Simulation summary

Q: What does DFT (r2SCAN) give for GaAl3N4 (Cm)?
A: The compression modulus is 208 GPa.

Task: estimate the r²SCAN+U, for its lowest face result for K2CuNiO4 (potassium copper nickel oxide) (No. 31).
Answer: γs 0.23 J m⁻² and ionisation energy (IE) for this crystal face 3.82 eV

Q: What does DFT (r2SCAN) give for intermetallic Nd2Ni2In (No. 65)?
A: The shear modulus is 32 GPa and the Young modulus is 84 GPa.

Q: What does DFT (r2SCAN) give for Hf3CrC3 (hafnium chromium carbide) (No. 8)?
A: The compression modulus is 178 GPa.

Q: What does DFT (r2SCAN) give for cubic perovskite KMgF3?
A: The net magnetization is 0.0 μB per atom.

Task: estimate the r²SCAN+rVV10, without spin-orbit coupling, averaged at 300 K, over all directions result for NaBiTiO4 (sodium bismuth titanium oxide) (No. 29).
Answer: ⟨mh*⟩ 2.04 m0

Q: What does DFT (r2SCAN) give for NaLi2Ti6B14 (sodium lithium titanium boride) (No. 166)?
A: The atomic volume is 10 Å³ per atom.

Q: What does r²SCAN+rVV10 give for the (001) face of intermetallic Rh5Bi8 (No. 12)?
A: The electron work function is 4.1 eV.

Q: What does DFT (r2SCAN) give for V3AuC2 (vanadium gold carbide) (No. 164) (ISPIN = 1)?
A: The ρ_calc is 9.18 g/cm^3, the cohesive energy is 5.95 eV/atom and the density of states at the Fermi energy is 0.475 per eV per atom.

Q: What does DFT (r2SCAN) give for W3PtC2 (tungsten platinum carbide) (No. 187)?
A: The atomic volume is 12 Å³ per atom.

Q: What does hybrid DFT (HSE06) give for AgAuAl2O4 (silver gold aluminum oxide) (No. 166)?
A: The calculated lowest direct bandgap is 2.68 eV and the calculated band gap including spin-orbit coupling is 1.37 eV.

Task: estimate the DFT (r2SCAN) result for Sr26Zn12HfO40 (strontium zinc hafnium oxide) (No. 8).
Answer: ρ_calc 5.42 g/cm^3, E_hull (compound itself excluded from the hull) 99 meV atom⁻¹ and cohesive energy 4.86 eV/atom